{"compound": "rhombohedral Zr5S8", "space_group": "R-3m, rhombohedral", "system": "Te on the S site (4-fold site), 1 in every 32 substituted", "method": "HSE06", "remark": "doubtful: the cells may differ in a second way, such as a distortion that only some of them made, so their differences needn't come from the stated change", "density of states within about 0.4 eV of the Fermi energy [states/eV per atom]": 0.276}
{"compound": "tetragonal CaCu2Zn2", "space_group": "I4/mmm, tetragonal", "system": "Ga on the Zn site, 1 in every 10 substituted", "method": "HISS", "density of states within about 0.4 eV of the Fermi energy [states/eV per atom]": 0.351}
{"compound": "triclinic BaMg11Zn", "space_group": "P-1, triclinic", "system": "neutral Mg vacancy defect (next to 2 Ba, 9 Mg and 1 Zn), supercell of 26 atoms", "method": "HSE06", "density of states within about 0.4 eV of the Fermi energy [states/eV per atom]": 0.421}
{"compound": "cubic ZrNi4Ag", "space_group": "F-43m, cubic", "system": "neutral Zr vacancy defect, supercell of 24 atoms", "method": "optB86b-vdW+SOC", "density of states within about 0.4 eV of the Fermi energy [states/eV per atom]": 1.026, "net spin magnetisation per cell [Bohr magnetons]": 0.047, "highest spin magnetic moment among all atomic sites [Bohr magnetons]": 0.005}
{"compound": "tetragonal Y3ScAl4", "space_group": "P4/mmm, tetragonal", "method": "HSE06", "density of states within about 0.4 eV of the Fermi energy [states/eV per atom]": 0.344}
{"compound": "orthorhombic Fe7CoB4", "space_group": "Amm2, orthorhombic", "system": "neutral Co-on-Fe antisite defect (site 5 of 5), supercell of 36 atoms", "method": "AM05", "density of states within about 0.4 eV of the Fermi energy [states/eV per atom]": 0.857, "spin polarisation in the vicinity of the Fermi level [%]": -21.17, "net spin magnetisation per cell [Bohr magnetons]": 40.99, "highest spin magnetic moment among all atomic sites [Bohr magnetons]": 2.058}
{"compound": "A15 Nb3Ge", "system": "Re on the Nb site, 1 in every 24 substituted", "method": "HSE06", "remark": "doubtful: the cells may differ in a second way, such as a distortion that only some of them made, so their differences needn't come from the stated change", "density of states within about 0.4 eV of the Fermi energy [states/eV per atom]": 0.739}
{"compound": "tetragonal UNi2P2", "space_group": "I4/mmm, tetragonal", "system": "Cu on the Ni site, 1 in every 10 substituted", "method": "r²SCAN", "density of states within about 0.4 eV of the Fermi energy [states/eV per atom]": 0.771, "spin polarisation in the vicinity of the Fermi level [%]": 28.74, "net spin magnetisation per cell [Bohr magnetons]": 12.67, "highest spin magnetic moment among all atomic sites [Bohr magnetons]": 2.182}
{"compound": "hexagonal Ru2B3", "space_group": "P63/mmc, hexagonal", "system": "Au on the Ru site, 1 in every 16 substituted", "method": "r²SCAN", "density of states within about 0.4 eV of the Fermi energy [states/eV per atom]": 0.223}
{"compound": "tetragonal Ge2C", "space_group": "I41/amd, tetragonal", "method": "r²SCAN", "density of states within about 0.4 eV of the Fermi energy [states/eV per atom]": 0.118}
{"compound": "trigonal ZnIr2Sn2", "space_group": "P-3m1, trigonal", "method": "LDA", "density of states within about 0.4 eV of the Fermi energy [states/eV per atom]": 0.429}
{"compound": "Ta2Ru3Pd3", "space_group": "Pmmm", "method": "r²SCAN", "density of states within about 0.4 eV of the Fermi energy [states/eV per atom]": 0.675}
{"compound": "tetragonal PtNiCu2", "space_group": "I4/mmm, tetragonal", "method": "GGA-PBEsol", "density of states within about 0.4 eV of the Fermi energy [states/eV per atom]": 1.377}
{"compound": "orthorhombic La2ScRh4Ge3", "space_group": "C222, orthorhombic", "system": "Ga on the Ge site (8-fold site), 1 in every 9 substituted", "method": "r²SCAN", "density of states within about 0.4 eV of the Fermi energy [states/eV per atom]": 0.578}
{"compound": "trigonal ordered Hf0.6Ti0.4Se2", "space_group": "P-3m1, trigonal", "system": "neutral Hf vacancy defect (site 1 of 2), supercell of 45 atoms", "method": "rVV10", "density of states within about 0.4 eV of the Fermi energy [states/eV per atom]": 0.430}
{"compound": "orthorhombic VMo2RuCN", "space_group": "Imm2, orthorhombic", "method": "GGA-PBEsol", "remark": "doubtful: this method may have relaxed the cell to another structure than the given one", "density of states within about 0.4 eV of the Fermi energy [states/eV per atom]": 0.714, "enthalpy of mixing ΔH_mix from the Imm2 end members Mo3RuCN and V3RuCN [meV per atom]": 8.352}
{"compound": "hexagonal Sc5Si3", "space_group": "P63/mcm, hexagonal", "method": "r2SCAN+SOC", "density of states within about 0.4 eV of the Fermi energy [states/eV per atom]": 0.602}
{"compound": "cubic Ti6ZnBi", "space_group": "Pm-3, cubic", "system": "In on the Bi site, 1 in every 4 substituted", "method": "r2SCAN+rVV10", "density of states within about 0.4 eV of the Fermi energy [states/eV per atom]": 1.279}
{"compound": "tetragonal YTaCo4B4", "space_group": "P4/mmm, tetragonal", "system": "neutral Y-on-Co antisite defect, supercell of 40 atoms", "method": "HSE12s", "density of states within about 0.4 eV of the Fermi energy [states/eV per atom]": 0.320}
{"compound": "cubic Mg4LaY", "space_group": "F-43m, cubic", "system": "Li on the Mg site, 1 in every 32 substituted", "method": "GGA-PBEsol", "density of states within about 0.4 eV of the Fermi energy [states/eV per atom]": 1.046}
{"compound": "orthorhombic Ti3SiO", "space_group": "Cmcm, orthorhombic", "system": "F on the O site, 1 in every 6 substituted", "method": "r2SCAN+D3(BJ)", "density of states within about 0.4 eV of the Fermi energy [states/eV per atom]": 0.478}
{"compound": "ScCoZn", "space_group": "P31m", "method": "r2SCAN+rVV10", "density of states within about 0.4 eV of the Fermi energy [states/eV per atom]": 0.729}
{"compound": "tetragonal AuSn3Sb2", "space_group": "I4/mmm, tetragonal", "system": "neutral Au vacancy defect, supercell of 30 atoms", "method": "GGA-PBEsol", "density of states within about 0.4 eV of the Fermi energy [states/eV per atom]": 0.506}
{"compound": "orthorhombic TaVWMo", "space_group": "Cmmm, orthorhombic", "method": "r²SCAN", "density of states within about 0.4 eV of the Fermi energy [states/eV per atom]": 0.791}